Q: What does GGA-PBEsol give for F4 In1 Li1 (#65)?
A: The enthalpy of formation is -2.7 eV per atom.

Task: estimate the evGW0@r2SCAN result for ordered Bi2Se0.5Te2.5 (#12).
Answer: calculated energy gap 0.7 eV